First-principles data

At the DFT-HSE06 level, Hg3Mg3SSe5 (space group P3m1) shows a mean atomic volume of 27.3 Å^3/atom.
At the DFT-PBEsol level, orthorhombic CoIr₂Mo (space group Cmcm, no. 63) ((001) plane strained biaxially by +0.75%) shows a mean atomic volume of 13.4 Å^3/atom.